First-principles data

According to r2SCAN+rVV10, the etch step (*Ge)(*Si)(*SiH)GeF + HF(g) + H2O(g) → (*Si)(*SiH)GeF2 + *GeH + H2O(g) (HF breaking the Ge-Ge back bond, with H2O as the proton's relay) on H-covered Si$_{0.5}$Ge$_{0.5}$(100) surface (2×1, 1 H on each dimer atom) (reactive Ge (initial bond lengths to F, Si, Si, Ge of 1.77, 2.40, 2.47, 2.44 Å), scission of the 2.44 Å bond, 1.22 nm² supercell) (remark: its k-points omit Γ, so the gap may be too wide; one random arrangement of the alloy) has a highest occupied level of the slab (before the step, relative to vacuum) of -5.37 eV, a lowest unoccupied level of the slab (before the step, relative to vacuum) of -3.73 eV, a highest occupied level of the slab (after the step, with any gaseous product gone, relative to vacuum) of -5.63 eV and a lowest unoccupied level of the slab (after the step, with any gaseous product gone, relative to vacuum) of -3.87 eV.
According to r2SCAN+rVV10, the etch step (*O)2Si(OH)2 + H2O(g) → (*O)Si(OH)3 + *OH (H2O breaking the Si-O back bond, with a neighbouring group of the surface as the proton's relay; once the site has reacted with 1 H2O) on a-Si$_2$N$_2$O with coverages of 1.7 nm⁻² for NH$_2$, 3.4 nm⁻² for OH and 3.4 nm⁻² for NH (initial d(Si-O) = 1.60, 1.63, 1.63, 1.63 Å at the reacting Si, 1.63 Å bond broken, cell area 1.18 nm²) (remark: one patch of a glass that a learned potential made; one site of one small amorphous model; the surface is metastable, as it has a lower form) has a highest occupied level of the slab (before the step, relative to vacuum) of -5.88 eV and a lowest unoccupied level of the slab (before the step, relative to vacuum) of -1.40 eV.
At the r2SCAN+rVV10 level, the reaction O-H* + O-GaMe2* → (O)2GaMe* + CH4 (later ligand exchange; following O-H* + GaMe3 → O-GaMe2* + CH4; the grafted Ga is bonded to two O of the surface) on monoclinic HfO$_2$(001) hydroxylated to 7.6 bridging OH/nm² (1.06 nm² surface cell) (remark: may be largely strain) shows a highest occupied level of the slab (after the step, with any gaseous product gone, relative to vacuum) of -6.60 eV, a lowest unoccupied level of the slab (after the step, with any gaseous product gone, relative to vacuum) of -2.04 eV and a change in the cell's outward dipole (after the step, with any gaseous product gone, from the surface before the step) of 0.14 e Å.
According to r2SCAN+rVV10, the reaction O-H* + ZrI4 → O-ZrI3* + HI (first ligand exchange) on hydroxylated α-Al2O3(0001), with 15.3 bridging OH per nm² (1.37 nm² cell) has a highest occupied level of the slab (after the step, with any gaseous product gone, relative to vacuum) of -6.61 eV, a lowest unoccupied level of the slab (after the step, with any gaseous product gone, relative to vacuum) of -3.48 eV and a change in the cell's outward dipole (after the step, with any gaseous product gone, from the surface before the step) of -1.36 e Å.
At the r2SCAN+rVV10 level, the etch step (*Ge)2(*GeH)GeBr + Br2(g) → (*Ge)2GeBr2 + *GeHBr (Br2 breaking the Ge-Ge dimer bond) on dimerized Ge(100)-(2×1) with one terminal Ge-H bond per dimer atom (1.28 nm² supercell) (remark: its k-points omit Γ, so the gap may be too wide) shows a highest occupied level of the slab (before the step, relative to vacuum) of -5.21 eV, a lowest unoccupied level of the slab (before the step, relative to vacuum) of -3.82 eV, a highest occupied level of the slab (after the step, with any gaseous product gone, relative to vacuum) of -5.44 eV and a lowest unoccupied level of the slab (after the step, with any gaseous product gone, relative to vacuum) of -3.96 eV.
According to r2SCAN+rVV10, the reaction SH* → S* + H* (decomposition of an adsorbed fragment; the group's H moves to a surface As atom that is three or more bonds from its site, and its S atom bonds to a surface Al atom that is two bonds from its site) at two bonded surface atoms (Al-SH and As-H) on AlAs(110), otherwise clean (1.36 nm² surface cell) (remark: its k-points omit Γ, so the gap may be too wide) has a highest occupied level of the slab (before the step, relative to vacuum) of -5.82 eV and a lowest unoccupied level of the slab (before the step, relative to vacuum) of -3.93 eV.
According to r2SCAN+rVV10, the reaction N-H* + GaMe3 → N-GaMe2* + CH4 (first ligand exchange) on low-cristobalite SiO$_2$(101) carrying 4.9 NH$_2$ per 100 Å² (1.63 nm² surface cell) (remark: the surface is metastable, as it has a lower form) has a highest occupied level of the slab (before the step, relative to vacuum) of -5.93 eV, a lowest unoccupied level of the slab (before the step, relative to vacuum) of -0.50 eV and a change in the cell's outward dipole (at the transition state, from the surface before the step) of -0.25 e Å.
According to r2SCAN+rVV10, the etch step H(g) → H (on the site's neighbour Si), with the surface's Si-Si parted (the first reaction of H• near the Si-Si chain bond of (*Si)(*SiH)2SiH) on hydrogen-terminated silicon (110) with one Si-H bond per top-layer atom (1.25 nm² supercell) (remark: its k-points omit Γ, so the gap may be too wide) has a highest occupied level of the slab (before the step, relative to vacuum) of -5.31 eV and a lowest unoccupied level of the slab (before the step, relative to vacuum) of -3.23 eV.
At the r2SCAN+rVV10 level, the reaction N-H* + Al(NMe2)3 → N-Al(NMe2)2* + HNMe2 (first ligand exchange) on β-Si3N4(0001) with 6.0 NH2 and 6.0 NH per nm² (1.50 nm² cell) shows a highest occupied level of the slab (after the step, with any gaseous product gone, relative to vacuum) of -4.43 eV, a lowest unoccupied level of the slab (after the step, with any gaseous product gone, relative to vacuum) of -0.76 eV and a change in the cell's outward dipole (after the step, with any gaseous product gone, from the surface before the step) of -0.16 e Å.